HSE06 on r2SCAN geometries run on a-InGaZnO4 model prepared by cooling at 270 K/ps, In atom (with a share of the trapped electrons; neighbours O at 2.11, 2.19, 2.23 and 2.33 Å; nearest metal Ga at 2.85 Å; 2.25 Å from the defect) at an O vacancy (charge 0; the missing O was bonded to 2 In, 1 Ga and 1 Zn; nearest metals Ga at 1.5 Å, Zn at 2.2 Å, In at 2.3 Å, In at 2.8 Å and Ga at 3.3 Å) (remark: such values missed their lab check, which had only other elements; a learned potential made the glass) finished: ¹¹⁵In quadrupolar coupling constant C_Q = -192 MHz, asymmetry parameter of the nuclear quadrupole interaction = 0.41